Within HSE06, Ge1 Lu1 Te3 (No. 162) is found to have a computed band gap of 1.20 eV. Within HSE06, C10H8AuCl2N3O3 (C2/c) is found to have a computed band gap of 2.69 eV. Li2 Pd2 Sc1 Sn2 Y1 (No. 115) was studied in HSE06, where its computed band gap equals 0.38 eV. CsRbInBr3 (Cmmm) was studied in HSE06, where its computed band gap equals 1.03 eV.